Simulation summary

With r²SCAN + transition-state theory with a kT/h prefactor, we obtain for a Si dangling bond (backed by three Si) near the interface of Al2O3 on Si(001) (0.9 Å into the Si from interface 1, the upper (001) face of Si against Al2O3, total charge -1, reaction: Si-H + H in a bond of the channel → bare Si + H2) (remark: one path at one site in one model; the bonds that change differ from those named; the products have a lower arrangement; the same calculation in HSE06 missed its lab check) a log10 k_−1 (k_−1 in s⁻¹, reverse step, ZPE-corrected) at 125 °C of 1.4 and a log10 k_−1 (k_−1 in s⁻¹, reverse step, ZPE-corrected) at 400 °C of 6.3.
With RPBE + transition-state theory with a kT/h prefactor, we obtain for DB_Si (back-bonded to 1 Ge + 1 O + 1 Si) in the near-interface region of SiO2/Si0.5Ge0.5(001) with Si0.5Ge0.5 strained in plane to Si (0.7 Å into the Si0.5Ge0.5 from interface 2, total charge 0, reaction: Si• + H2O → Si-OH + H) (remark: one path at one site in one model; the released atom ends up bonded, not free; the bonds that change differ from those named; only one step of a longer route, starting from an intermediate; not checked against measurements) a log10 k_−1 (k_−1 in s⁻¹, reverse step, ZPE-corrected) at 125 °C of 4.3 and a log10 k_−1 (k_−1 in s⁻¹, reverse step, ZPE-corrected) at 400 °C of 8.1.
With r²SCAN + transition-state theory with a kT/h prefactor, we obtain for an O vacancy near the interface of orthorhombic HfO2(100) on amorphous SiO2 (5.0 Å into the amorphous SiO2 from interface 1, total charge 0, reaction: Si-Si + H2O → Si-OH + H-Si) (remark: one path at one site in one model; may include a change elsewhere in the stack; the products have a lower arrangement; not checked against measurements) a log10 k_−1 (k_−1 in s⁻¹, reverse step, ZPE-corrected) at 125 °C of -19.2 and a log10 k_−1 (k_−1 in s⁻¹, reverse step, ZPE-corrected) at 400 °C of -5.9.
Calculations on a Si dangling bond (backed by three Si, a centre of the Pb family) near the interface of SiO2/Si0.75Ge0.25(110) strained to Si (0.9 Å into the Si0.75Ge0.25 from interface 1, total charge 0, reaction: Si• + NH3 → Si-NH2 + H) with LC-ωPBE + transition-state theory with a kT/h prefactor (remark: one path at one site in one model; the bonds that change differ from those named; the released atom ends up bonded, not free; the products have a lower arrangement; not checked against measurements) yield a log10 k_−1 (k_−1 in s⁻¹, reverse step, ZPE-corrected) at 125 °C of 9.5 and a log10 k_−1 (k_−1 in s⁻¹, reverse step, ZPE-corrected) at 400 °C of 11.1.
With r²SCAN + transition-state theory with a kT/h prefactor, we obtain for an O vacancy near the interface of Al2O3 on In-terminated InP(001) (0.1 Å into the amorphous Al2O3 from interface 1, the upper cation-terminated (001) face of InP against Al2O3, total charge +2, reaction: H in the O vacancy + H on a nearby anion → the vacancy + H2) (remark: one path at one site in one model; not checked against measurements) a log10 k_−1 (k_−1 in s⁻¹, reverse step, ZPE-corrected) at 125 °C of 2.4 and a log10 k_−1 (k_−1 in s⁻¹, reverse step, ZPE-corrected) at 400 °C of 6.9.
With RPBE + transition-state theory with a kT/h prefactor, we obtain for oxygen vacancy near the a-Al2O3/a-SiO2 interface (0.9 Å into the amorphous SiO2 from interface 1, total charge 0, reaction: Si-Si + a free H atom → Si• + H-Si, or a bridge of H) (remark: one path at one site in one model; not checked against measurements) a log10 k_−1 (k_−1 in s⁻¹, reverse step, ZPE-corrected) at 125 °C of 9.9 and a log10 k_−1 (k_−1 in s⁻¹, reverse step, ZPE-corrected) at 400 °C of 11.4.